DFT results

According to rVV10, Pt3SSe7Sn (#156) has an average DOS within approximately ±0.4 eV of the Fermi level of 0.234 states/eV per atom.